rev-vdW-DF2 run on C* on Mo(321) with 18.9 pre-adsorbed O* per nm², 1.11 nm² cell (remark: the surface itself rearranges; the layer rearranges into a higher form than its reference, and a lower one may exist; the layer has a lower arrangement that the search missed; may include a further rebuilding of the surface) finished: net Bader charge of the adsorbate = -1.36 e, ΔΦ_ads = -0.03 eV, highest-frequency harmonic mode of the adsorbate = 619 cm^-1